compound; space group; functional; plasma frequency [eV]; rms Fermi velocity [×10⁵ m/s]; resistivity times mean free path [×10⁻¹⁶ Ω m²]; lowest plasma frequency [eV]; highest plasma frequency [eV]; resistivity times mean free path along best axis [×10⁻¹⁶ Ω m²]
tetragonal Ca1 Fe4 Sn6; I-42m; r²SCAN; 1.64; 2.04; 40.7; 1.09; 1.85; 32.7
monoclinic Ni2 Sc1 Zr2; C2/m; r²SCAN; 2.45; 2.45; 21.5; 1.88; 3.25; 12.7